r2SCAN meta-GGA run on Sr4NiFe3O12 in Im-3m finished: mass per unit volume = 5.77 g/cc, cohesive energy per atom = 5.18 eV/atom, D(EF) = 0.087 per eV per atom